formula, space group, case, functional, remark, ΔE_f [eV]
PbCd2Se3, C2/c, "neutral Cd vacancy (site 1 of 2), 36-atom cell, from the pure elements", r²SCAN+SOC, doubtful: it includes the strain energy of another functional's geometry, 2.0
Rh2Pt3, I4/mmm, "neutral Rh vacancy, 45-atom cell, Rh-rich", DFT (PBEsol), -, 1.1
monoclinic Sn₄AsTe₂S, "P2/m, monoclinic", "neutral missing Sn atom (next to 1 As, 2 S and 3 Te), 32 atoms per supercell, pure elements as reference", r2SCAN meta-GGA, -, 0.4
monoclinic AlHf₄Ge₇, "C2, monoclinic", "neutral missing Hf atom (next to 2 Al and 8 Ge), 48 atoms per supercell, pure elements as reference", DFT (PBEsol), -, 2.8
orthorhombic Nb₂Cs₅S₄Br₉, "Immm, orthorhombic", "neutral missing Nb atom, 40 atoms per supercell, pure elements as reference", vdW-DF2, doubtful: it includes the strain energy of another functional's geometry, 5.3
tetragonal Zn₄LaMg₂, "I4/mmm, tetragonal", "neutral native La interstitial, 28 atoms per supercell, pure elements as reference", r²SCAN+rVV10, -, 5.1
rhombohedral Hf₆CN₅, "R-3, rhombohedral", "neutral missing N atom (site 1 of 3), 48 atoms per supercell, pure elements as reference", HSE06 hybrid DFT, doubtful: it includes the strain energy of another functional's geometry, 3.1
MgZn3SeTe3, Cm, "neutral Zn vacancy (next to 4 Te), 32-atom cell, from the pure elements", r2SCAN meta-GGA, -, 2.7